MgIn2Ga6 in P6/mmm by r2SCAN meta-GGA → ⟨V$_{Bader}$⟩(Mg) 7.1 Å³, ⟨V$_{Bader}$⟩(In) 23.0 Å³, ⟨V$_{Bader}$⟩(Ga) 21.9 Å³
Sr$_2$Pt$_4$Al$_3$Ge in P-4m2, tetragonal by r2SCAN meta-GGA → ⟨V$_{Bader}$⟩(Sr) 17.5 Å³, ⟨V$_{Bader}$⟩(Pt) 30.4 Å³, ⟨V$_{Bader}$⟩(Al) 7.6 Å³, ⟨V$_{Bader}$⟩(Ge) 17.2 Å³
CuAg$_9$ in Cmmm, orthorhombic by r2SCAN meta-GGA → ⟨V$_{Bader}$⟩(Cu) 13.4 Å³, ⟨V$_{Bader}$⟩(Ag) 17.1 Å³
Ti$_5$NbAl$_6$ in Immm, orthorhombic by r2SCAN meta-GGA → ⟨V$_{Bader}$⟩(Ti) 12.7 Å³, ⟨V$_{Bader}$⟩(Nb) 20.1 Å³, ⟨V$_{Bader}$⟩(Al) 18.4 Å³
Y$_3$MoB$_7$ in Cmcm, orthorhombic by r2SCAN meta-GGA → ⟨V$_{Bader}$⟩(Y) 13.8 Å³, ⟨V$_{Bader}$⟩(Mo) 13.4 Å³, ⟨V$_{Bader}$⟩(B) 11.0 Å³
Rb2HfCl4F2 in C2/m by r2SCAN+rVV10 → ⟨V$_{Bader}$⟩(Rb) 26.6 Å³, ⟨V$_{Bader}$⟩(Hf) 10.8 Å³, ⟨V$_{Bader}$⟩(Cl) 30.5 Å³, ⟨V$_{Bader}$⟩(F) 17.1 Å³
SVPO (Ag$_2$VO$_2$(PO$_4$)) in C2/m, monoclinic by r2SCAN meta-GGA → ⟨V$_{Bader}$⟩(Ag) 18.0 Å³, ⟨V$_{Bader}$⟩(V) 6.6 Å³, ⟨V$_{Bader}$⟩(P) 2.7 Å³, ⟨V$_{Bader}$⟩(O) 12.8 Å³
Fr4US5 in I4 by r2SCAN+rVV10 → ⟨V$_{Bader}$⟩(Fr) 43.1 Å³, ⟨V$_{Bader}$⟩(U) 20.1 Å³, ⟨V$_{Bader}$⟩(S) 36.0 Å³